DFT results

We ran GGA-PBEsol on ordered PbCdS0.5Se1.5 [Cm, no. 8] (remark: doubtful) and found that its conduction-band effective mass is 0.20 m₀.